1. C8MoSi6W (space group Amm2, no. 38): GAM (remark: doubtful: the cells may be in different spin or electronic states, so their differences needn't come from the stated change) formation enthalpy 0.52 eV/atom
2. BaMg2AuSi (space group I4mm): rMS-RPBEl (remark: doubtful: it includes the strain energy of another functional's geometry) formation enthalpy -0.49 eV/atom
3. FeGaMn (space group I4mm, no. 107): PBEsol formation enthalpy -0.13 eV/atom
4. GeO4Ra2 (space group I4/mmm, no. 139): r2SCAN+D3(BJ) formation enthalpy -2.49 eV/atom
5. NaIrS2 (space group P-3m1): r²SCAN formation enthalpy -0.88 eV/atom
6. Ni2S3Se (space group P-3m1, no. 164), two-dimensional crystal, 1 monolayer: SevenNet-0 (machine-learned potential) (remark: doubtful: it includes the strain energy of another functional's geometry) formation enthalpy -0.21 eV/atom
7. Ag2InMg (space group Fm-3m, no. 225): MS-B86bl (remark: doubtful: it includes the strain energy of another functional's geometry) formation enthalpy -0.22 eV/atom
8. RhRuSnZn (space group F-43m, no. 216): PBEsol formation enthalpy -0.31 eV/atom
9. AgAl2CuSe8Zn4 (space group Cm, no. 8): PET-OMat-S+D3(BJ) (machine-learned potential) formation enthalpy -0.57 eV/atom
10. Sc2Te3 (space group R-3, no. 148): SCAN+rVV10 formation enthalpy -1.36 eV/atom
11. Ti6Mo3WRh2 (space group I4mm): PET-OMat-S (machine-learned potential) formation enthalpy -0.32 eV/atom
12. As4BGa2In (space group Cm, no. 8): mBEEF (remark: doubtful: it includes the strain energy of another functional's geometry) formation enthalpy -0.16 eV/atom
13. GePd2Si (space group P2_1, no. 4): r2SCAN+rVV10 (remark: doubtful: it includes the strain energy of another functional's geometry) formation enthalpy -0.31 eV/atom
14. Al2AsIn2PSb2 (space group Amm2, no. 38): LDA (remark: doubtful: it includes the strain energy of another functional's geometry) formation enthalpy -0.19 eV/atom
15. S4V3 (space group C2/m, no. 12): r²SCAN (remark: not the ground state) formation enthalpy -1.24 eV/atom
16. AlGa5P4Sb2 (space group Cm, no. 8): PBEsol formation enthalpy -0.24 eV/atom